Computed values

compound & symmetry & case & method & remark & electron affinity (EA) [eV] & measured \\
\hline
Sn3S2Se4 & R3 & nanosheet, 2 layers thick & GGA-PBE & doubtful & 5.40 & - \\
CdF2 & - & thin (111)-oriented layer, thickness: approx. 10 Å & GGA-PBEsol & - & 5.33 & - \\
(100) Ti2CaSrO6 surface & I-42m & 8.1-Å-thick slab & GGA-PBE & - & 3.77 & - \\
HfSiC2 & - & thin (11-20)-oriented layer, thickness t ≈ 10 Å (ordered-cell indices) & GGA-PBEsol & - & 2.99 & - \\
(010) ordered Sn0.5Ge0.5O2 surface & P2_1/c & 4.7-Å-thick slab & HSE06@PBE & - & 6.05 & - \\
quartz (SiO2) & P3_221 & (0001)-oriented surface, 9.1-Å-thick slab & GGA-PBEsol & - & 4.66 & SiO2 (amorphous): electron affinity = 0.9 eV (298 K) \\
(010) Ga2InPSb2 surface & Imm2 & 4.3-Å-thick slab & GGA-PBEsol & - & 4.28 & - \\
(11-20) InScYN3 surface & P3m1 & 10.1-Å-thick slab & BLYP & - & 2.21 & - \\
(001) diamond-cubic Ge surface & Fd-3m & H-passivated thin film, t = 4.3 Å & GGA-PBEsol & - & 3.29 & - \\
(11-20) GeSi2 surface & P3m1 & H-passivated thin film, t = 3.9 Å & r2SCAN meta-GGA & - & 2.78 & - \\
rutile TiO2 & P42/mnm & (001) surface, 5.9 Å film & GGA-PBEsol & - & 4.22 & TiO2 (rutile, P42/mnm): electron affinity = 3.9 eV (approximate) \\
zinc-blende InAs & F-43m & (110) surface, 6.6 Å film & GGA-PBE & - & 4.36 & electron affinity = 4.9 eV (single crystal, (110) face, photoelectric threshold minus gap) \\